Computed values

| formula | system | method | remark | log10 of the high-pressure-limit rate constant in s⁻¹ at 200 °C | log10 of the high-pressure-limit rate constant in s⁻¹ at 300 °C | log10 of the high-pressure-limit rate constant in s⁻¹ at 400 °C |
|---|---|---|---|---|---|---|
| gas-phase reaction GaMe2Et → GaHMe2 + C2H4 | - | transition-state theory on r2SCAN-D4//PBE0-D3(BJ) | not checked against measurements | -2.7 | 0.0 | 1.9 |
| the gas-phase reaction HfCl3(NHEt) → HfCl3(NH2) + C2H4 | - | transition-state theory on ωB97M(2)//PBE0-D3(BJ) | not checked against measurements | -21.1 | -15.0 | -10.7 |
| gas-phase reaction TeH(CF3) → Te + CHF3 | - | transition-state theory on ωB97M-V//PBE0-D3(BJ) | not checked against measurements; the products need a change of spin | -9.7 | -5.7 | -2.9 |
| gas-phase reaction Be(OMe)2 → BeH(OMe) + HCHO | - | transition-state theory on r2SCAN-D4//PBE0-D3(BJ) | not checked against measurements; the saddle lies below the separated products | -12.1 | -7.7 | -4.6 |
| gas-phase reaction Ti(nBu)(NMe2)3 → TiH(NMe2)3 + C4H8 | C4H8: 1-butene | transition-state theory on PBE0-D3(BJ)//ωB97M-V | not checked against measurements | -4.7 | -1.7 | 0.5 |
| gas-phase reaction GeH3(NEt2) → GeH4 + EtN=CHMe | - | transition-state theory on ωB97M-V//PBE0-D3(BJ) | not checked against measurements | -21.0 | -15.0 | -10.7 |
| gas-phase reaction InCl2(OEt) → InHCl2 + MeCHO | - | transition-state theory on ωB97M(2)//PBE0-D3(BJ) | not checked against measurements | -0.5 | 1.9 | 3.6 |
| gas-phase reaction Si(NMe2)4 → SiH(NMe2)3 + MeN=CH2 | - | transition-state theory on CCSD(T)//PBE0-D3(BJ) | not checked against measurements | -24.2 | -17.7 | -13.0 |
| gas-phase reaction Mg(OEt)2 → Mg(OH)(OEt) + C2H4 | - | transition-state theory on CCSD(T)//PBE0-D3(BJ) | not checked against measurements | -15.7 | -10.5 | -6.9 |
| gas-phase reaction Si(NHMe)(NMe2)3 → SiH(NMe2)3 + HN=CH2 | - | transition-state theory on PBE0-D3(BJ) | not checked against measurements | -23.6 | -17.3 | -12.9 |
| the gas-phase reaction BiEt3 → BiHEt2 + C2H4 | - | transition-state theory on PBE0-D3(BJ) | not checked against measurements | -10.5 | -6.2 | -3.2 |
| gas-phase reaction Zr(vinyl)(OMe)3 → ZrH(OMe)3 + C2H2 | - | transition-state theory on PBE0-D3(BJ) | not checked against measurements | -9.1 | -5.1 | -2.3 |
| the gas-phase reaction BH2(OMe) → BH3 + HCHO | - | transition-state theory on r2SCAN-D4//ωB97M-V | not checked against measurements; the saddle lies below the separated products | -11.8 | -7.3 | -4.1 |
| gas-phase reaction Mg(NEtMe)2 → MgH(NEtMe) + MeN=CHMe | - | transition-state theory on ωB97M-V//PBE0-D3(BJ) | not checked against measurements; the saddle lies below the separated products | -0.1 | 2.3 | 4.0 |
| gas-phase reaction AsH2(OtBu) → AsH2(OH) + Me2C=CH2 | - | transition-state theory on PBE0-D3(BJ) | not checked against measurements | -10.5 | -6.2 | -3.1 |
| gas-phase reaction BCl2(NMe2) → BHCl2 + MeN=CH2 | - | transition-state theory on ωB97M(2)//PBE0-D3(BJ) | not checked against measurements | -17.2 | -11.9 | -8.1 |